Calculated properties

Formula	Symmetry	Case	Functional	Remark	Result	measured
wurtzite GaN	-	(11-20) biaxial strain, ε = +1.6%	PBEsol on HSE06 bands + SOC	-	electron mobility at 300 K (mean over directions) 1764 cm²/(V s); electron mobility at 300 K (in the strained plane, on average) 1793 cm²/(V s); electron mobility at 300 K (normal to the strained plane) 1705 cm²/(V s); hole mobility at 300 K (mean over directions) 121.1 cm²/(V s); hole mobility at 300 K (in the strained plane, on average) 47.66 cm²/(V s); hole mobility at 300 K (normal to the strained plane) 268.1 cm²/(V s)	unstrained GaN (2H, P63mc): electron mobility = 900 cm²/(V s); unstrained GaN (wurtzite, P63mc): hole mobility = 30 cm²/(V s) (300 K)
GaAl2N3	P3m1, No. 156	-	PBEsol on HSE06 bands + SOC	-	electron mobility at 300 K (mean over directions) 477.7 cm²/(V s); electron mobility at 300 K (in the basal plane) 475.4 cm²/(V s); electron mobility at 300 K (along c) 482.2 cm²/(V s); electron mobility at 300 K (in the strained plane, on average) 475.4 cm²/(V s); electron mobility at 300 K (normal to the strained plane) 482.2 cm²/(V s); hole mobility at 300 K (mean over directions) 31.55 cm²/(V s)	-
antifluorite Na2Se	Fm-3m	-	PBEsol on HSE06 bands + SOC	-	electron mobility at 300 K (mean over directions) 106.9 cm²/(V s)	-
InGaN2	P-4m2, No. 115	ε_[001] = +2.4%, uniaxial	PBEsol on HSE06 bands + SOC	-	electron mobility at 300 K (mean over directions) 2917 cm²/(V s); electron mobility at 300 K (along the stress) 2720 cm²/(V s); electron mobility at 300 K (across the stress, on average) 3016 cm²/(V s); hole mobility at 300 K (mean over directions) 122.6 cm²/(V s); hole mobility at 300 K (along the stress) 107.5 cm²/(V s); hole mobility at 300 K (across the stress, on average) 130.2 cm²/(V s)	-
GeSiC2	P-4m2	-0.5% uniaxial strain along [001]	PBEsol on HSE06 bands + SOC	doubtful	electron mobility at 300 K (mean over directions) 1355 cm²/(V s); electron mobility at 300 K (along the stress) 2018 cm²/(V s); electron mobility at 300 K (across the stress, on average) 1024 cm²/(V s); hole mobility at 300 K (mean over directions) 362.4 cm²/(V s); hole mobility at 300 K (along the stress) 353.8 cm²/(V s); hole mobility at 300 K (across the stress, on average) 366.7 cm²/(V s)	-
cubic BAs	F-43m	+2.25% biaxial strain in the (001) plane	PBEsol on HSE06 bands + SOC	-	electron mobility at 300 K (mean over directions) 1937 cm²/(V s); electron mobility at 300 K (in the strained plane, on average) 2691 cm²/(V s); electron mobility at 300 K (normal to the strained plane) 429.4 cm²/(V s); hole mobility at 300 K (mean over directions) 8609 cm²/(V s); hole mobility at 300 K (in the strained plane, on average) 8925 cm²/(V s); hole mobility at 300 K (normal to the strained plane) 7979 cm²/(V s)	-
zinc-blende ZnSe	F-43m, No. 216	(001) biaxial strain, ε = +0.75%	PBEsol on HSE06 bands + SOC	-	electron mobility at 300 K (mean over directions) 788.0 cm²/(V s); electron mobility at 300 K (in the strained plane, on average) 787.9 cm²/(V s); electron mobility at 300 K (normal to the strained plane) 788.1 cm²/(V s); hole mobility at 300 K (mean over directions) 79.20 cm²/(V s); hole mobility at 300 K (in the strained plane, on average) 72.64 cm²/(V s); hole mobility at 300 K (normal to the strained plane) 92.33 cm²/(V s)	ZnSe (F-43m): electron mobility = 530 cm²/(V s) (300 K, undoped); unstrained ZnSe (F-43m): hole mobility = 28 cm²/(V s) (298 K)
cubic BP	-	ε_[111] = -0.75%, uniaxial	PBEsol on HSE06 bands + SOC	-	electron mobility at 300 K (mean over directions) 1295 cm²/(V s); electron mobility at 300 K (along the stress) 1198 cm²/(V s); electron mobility at 300 K (across the stress, on average) 1343 cm²/(V s); hole mobility at 300 K (mean over directions) 1883 cm²/(V s); hole mobility at 300 K (along the stress) 4011 cm²/(V s); hole mobility at 300 K (across the stress, on average) 819.3 cm²/(V s)	unstrained BP (F-43m): hole mobility = 70 cm²/(V s) (300 K); unstrained BP (zincblende, F-43m): electron mobility = 120 cm²/(V s) (300 K, drift mobility)
CaGaSiH	P3m1, No. 156	(0001) biaxial strain, ε = +3%	PBEsol on HSE06 bands + SOC	-	electron mobility at 300 K (mean over directions) 183.4 cm²/(V s); electron mobility at 300 K (in the strained plane, on average) 243.1 cm²/(V s); electron mobility at 300 K (normal to the strained plane) 64.11 cm²/(V s); hole mobility at 300 K (mean over directions) 442.4 cm²/(V s); hole mobility at 300 K (in the strained plane, on average) 486.1 cm²/(V s); hole mobility at 300 K (normal to the strained plane) 354.9 cm²/(V s)	-
rock-salt BaTe	-	ε_[110] = -1.5%, uniaxial	PBEsol on HSE06 bands + SOC	-	electron mobility at 300 K (mean over directions) 57.35 cm²/(V s); electron mobility at 300 K (along the stress) 57.30 cm²/(V s); electron mobility at 300 K (across the stress, on average) 57.38 cm²/(V s); hole mobility at 300 K (mean over directions) 42.44 cm²/(V s); hole mobility at 300 K (along the stress) 48.83 cm²/(V s); hole mobility at 300 K (across the stress, on average) 39.25 cm²/(V s)	-
AlBN2	R3m	-1% biaxial strain in the (11-20) plane	PBEsol on HSE06 bands + SOC	-	electron mobility at 300 K (mean over directions) 261.6 cm²/(V s); electron mobility at 300 K (in the strained plane, on average) 272.8 cm²/(V s); electron mobility at 300 K (normal to the strained plane) 239.2 cm²/(V s); hole mobility at 300 K (mean over directions) 38.29 cm²/(V s); hole mobility at 300 K (in the strained plane, on average) 40.21 cm²/(V s); hole mobility at 300 K (normal to the strained plane) 34.45 cm²/(V s)	-
zinc-blende CdS	-	(110) biaxial strain, ε = +0.75%	PBEsol on HSE06 bands + SOC	-	electron mobility at 300 K (mean over directions) 385.4 cm²/(V s); electron mobility at 300 K (in the strained plane, on average) 390.1 cm²/(V s); electron mobility at 300 K (normal to the strained plane) 375.9 cm²/(V s); hole mobility at 300 K (mean over directions) 34.86 cm²/(V s); hole mobility at 300 K (in the strained plane, on average) 24.27 cm²/(V s); hole mobility at 300 K (normal to the strained plane) 56.05 cm²/(V s)	unstrained CdS (hexagonal, P63mc): hole mobility = 50 cm²/(V s) (300 K, highest reported); unstrained CdS (sphalerite, F-43m): electron mobility = 20 cm²/(V s)